* stack of monoclinic HfO2(010) between W(110) electrodes, interface 1: HSE06 hybrid DFT (remark: one small model of the interface; this method failed its lab check on electron barriers) hole barrier height from the Fermi level to the oxide VBM 4.25 eV
* Ru(0001)/amorphous HfO2/Ru(0001) MIM structure, interface 1: DFT (PBEsol) (remark: one small model of the interface; the same calculation in HSE06 failed its lab check on electron barriers) hole barrier height from the Fermi level to the oxide VBM 2.29 eV
* a stack of monoclinic ZrO2(010) between TiN(001) electrodes with 5.5 more O per nm², interface 1: DFT (PBEsol) (remark: one small model of the interface; the same calculation in HSE06 failed its lab check on electron barriers) hole barrier height from the Fermi level to the oxide VBM 2.41 eV
* stack of orthorhombic Hf0.5Zr0.5O2 between W(001) electrodes with 6.0 more O per nm², interface 2: r2SCAN meta-GGA (remark: one small model of the interface; the same calculation in HSE06 failed its lab check on electron barriers) hole barrier height from the Fermi level to the oxide VBM 2.76 eV
* stack of amorphous Al2O3 between TaN(001) electrodes with 4.8 extra O atoms/nm², interface 1: DFT (PBEsol) (remark: one small model of the interface; the same calculation in HSE06 failed its lab check on electron barriers) hole barrier height from the Fermi level to the oxide VBM 2.86 eV
* stack of orthorhombic Hf0.5Zr0.5O2 between TiN(111) electrodes, interface 2: LAK (remark: one small model of the interface; the same calculation in HSE06 failed its lab check on electron barriers) hole barrier height from the Fermi level to the oxide VBM 4.04 eV
* Pt(111)/amorphous HfO2/Pt(111) MIM structure, interface 2: r2SCAN meta-GGA (remark: one small model of the interface; the same calculation in HSE06 failed its lab check on electron barriers) hole barrier height from the Fermi level to the oxide VBM 1.56 eV
* a stack of monoclinic HfO2(010) between Mo(110) electrodes with 5.6 more O per nm², interface 1: r2SCAN meta-GGA (remark: one small model of the interface; the same calculation in HSE06 failed its lab check on electron barriers) hole barrier height from the Fermi level to the oxide VBM 3.26 eV
* MIM capacitor stack with an amorphous Al2O3 dielectric, Mo(110) electrodes and 6.2 added O atoms per nm², interface 2: DFT (PBEsol) (remark: one small model of the interface; the same calculation in HSE06 failed its lab check on electron barriers) hole barrier height from the Fermi level to the oxide VBM 2.67 eV
* a stack of amorphous SiO2 between Pt(111) electrodes, interface 2: r2SCAN meta-GGA (remark: one small model of the interface; the same calculation in HSE06 failed its lab check on electron barriers) hole barrier height from the Fermi level to the oxide VBM 2.67 eV
* stack of monoclinic HfO2(001) between TaC(001) electrodes, interface 2: HSE06 hybrid DFT (remark: one small model of the interface; this method failed its lab check on electron barriers) hole barrier height from the Fermi level to the oxide VBM 4.69 eV
* stack of amorphous Al2O3 between TiN(001) electrodes with 5.2 extra O atoms/nm², interface 1: r2SCAN meta-GGA (remark: one small model of the interface; the same calculation in HSE06 failed its lab check on electron barriers) hole barrier height from the Fermi level to the oxide VBM 1.23 eV
* TiN(001)/a-Ta2O5/TiN(001) stack, interface 1: r2SCAN meta-GGA (remark: one small model of the interface; the same calculation in HSE06 failed its lab check on electron barriers) hole barrier height from the Fermi level to the oxide VBM 3.34 eV
* stack of monoclinic HfO2(001) between TiN(111) electrodes, interface 2: r2SCAN meta-GGA (remark: one small model of the interface; the same calculation in HSE06 failed its lab check on electron barriers) hole barrier height from the Fermi level to the oxide VBM 3.65 eV
* TaN(001)/a-HfO2/TaN(001) stack, interface 1: r2SCAN meta-GGA (remark: one small model of the interface; the same calculation in HSE06 failed its lab check on electron barriers) hole barrier height from the Fermi level to the oxide VBM 3.52 eV
* MIM capacitor stack with an amorphous Al2O3 dielectric, W(110) electrodes and 6.2 added O atoms per nm², interface 2: LAK (remark: one small model of the interface; the same calculation in HSE06 failed its lab check on electron barriers) hole barrier height from the Fermi level to the oxide VBM 3.23 eV
* stack of monoclinic HfO2(001) between Ti3AlC(001) electrodes, interface 1: HSE06 hybrid DFT (remark: one small model of the interface; run without spin; this method failed its lab check on electron barriers) hole barrier height from the Fermi level to the oxide VBM 4.83 eV
* stack of amorphous SiO2 between TiN(001) electrodes with 1.7 extra O atoms/nm², interface 2: r2SCAN meta-GGA (remark: one small model of the interface; the same calculation in HSE06 failed its lab check on electron barriers) hole barrier height from the Fermi level to the oxide VBM 3.78 eV
* MIM capacitor stack with an amorphous SiO2 dielectric, Ru(0001) electrodes and 1.1 added O atoms per nm², interface 2: DFT (PBEsol) (remark: one small model of the interface; the same calculation in HSE06 failed its lab check on electron barriers) hole barrier height from the Fermi level to the oxide VBM 2.99 eV
* MIM capacitor stack with an amorphous SiO2 dielectric, Mo(110) electrodes and 1.8 added O atoms per nm², interface 2: HSE06 hybrid DFT (remark: one small model of the interface; this method failed its lab check on electron barriers) hole barrier height from the Fermi level to the oxide VBM 4.58 eV